r²SCAN+rVV10 run on a-SiO2 in the dried state (surface concentration of free OH: 1.4/nm²) with Si sites that are strained and exposed, reaction Ge2H6 → GeH2(GeH3)* + H* (opening one of the surface's Si-O bonds), cell footprint 1.45 nm² (remark: this method missed its lab check on barriers; one patch of a glass that a learned potential made; the slab has a lower form) finished: activation barrier (from the adsorbed state) = 0.59 eV, transition-state energy (relative to the separated reactants) = 0.07 eV
ωB97M-V//r²SCAN+rVV10 with a CCSD(T) cluster correction run on Si(111), with one H on each top Si atom, etch step (*Si)SiCl3 → *SiCl + SiCl2(g) (SiCl2 leaving), 1.15 nm² cell (remark: r2SCAN+rVV10 missed its lab check on barriers) finished: activation barrier = 2.06 eV, reverse barrier (from the adsorbed products) = 0.39 eV, overall barrier (largest rise from any state to a later one, desorption included) = 2.06 eV